DFT results

We ran r²SCAN on orthorhombic chromium iridium phosphide CrIrP (Pnma, no. 62) and found that its total magnetic moment per atom is 0.00 μ_B/atom.

When tetragonal potassium copper magnesium fluoride K$_{3}$Cu$_{2}$MgF$_{9}$ (P4/mmm, no. 123) is calculated with r²SCAN, the total magnetic moment per atom is 0.13 μ_B/atom.

When orthorhombic CaNiPd intermetallic (Imma, no. 74) is calculated with r²SCAN, the total magnetic moment per atom is 0.08 μ_B/atom.

When Ca4AmN5 (I4/m) is calculated with r²SCAN, the total magnetic moment per atom is 0.20 μ_B/atom.

When triclinic TlPd(SO$_{4}$)$_{2}$ (P$\bar{1}$, no. 2) is calculated with r²SCAN, the total magnetic moment per atom is 0.00 μ_B/atom.

We ran r²SCAN+U on cubic lithium barium uranium oxide LiBa$_{4}$U$_{3}$O$_{12}$ (Im$\bar{3}$m, no. 229) and found that its total magnetic moment per atom is 0.00 μ_B/atom.

When monoclinic FeIr$_{2}$Zn intermetallic (C2/m, no. 12) is calculated with r²SCAN, the total magnetic moment per atom is 0.95 μ_B/atom.

We ran r²SCAN on tetragonal V$_{5}$CrGa$_{2}$ intermetallic (I4/mmm, no. 139) and found that its total magnetic moment per atom is 0.00 μ_B/atom.

When tetragonal Mg$_{4}$TiIn$_{5}$ intermetallic (P4/mmm, no. 123) is calculated with r²SCAN, the total magnetic moment per atom is 0.00 μ_B/atom.

When tetragonal spinel CuRh$_{2}$O$_{4}$ is calculated with r²SCAN, the total magnetic moment per atom is 0.14 μ_B/atom.

We ran r²SCAN+U on triclinic CsFePO$_{4}$·6H$_{2}$O (P1, no. 1) and found that its total magnetic moment per atom is 0.16 μ_B/atom.

We ran r²SCAN+rVV10 on cubic lithium chromium telluride LiCr$_{5}$Te$_{8}$ (F$\bar{4}$3m, no. 216) and found that its total magnetic moment per atom is 1.07 μ_B/atom.

When trigonal thallium copper mercury fluoride Tl$_{3}$Cu$_{2}$HgF$_{9}$ (P$\bar{3}$m1, no. 164) is calculated with r²SCAN, the total magnetic moment per atom is 0.13 μ_B/atom.

When monoclinic MnHPO$_{3}$ (P2$_{1}$/c, no. 14) is calculated with r²SCAN+U, the total magnetic moment per atom is 0.00 μ_B/atom.

We ran r²SCAN+U on monoclinic calcium iron vanadium oxide Ca$_{2}$FeVO$_{6}$ (P2$_{1}$/c, no. 14) and found that its total magnetic moment per atom is 0.00 μ_B/atom.

When InCr5Se8 (F-43m) is calculated with r²SCAN, the total magnetic moment per atom is 1.21 μ_B/atom.